First-principles data

compound & space group & case & theory & remark & E_f [eV] \\
\hline
Nb₂Sn₂S₇Se & P3m1 & neutral Nb vacancy (VNb) (next to 3 S and 3 Se), 36 atoms per supercell, pure elements as reference & HSE06+D3(BJ) & doubtful: it includes the strain energy of another functional's geometry & 4.5 \\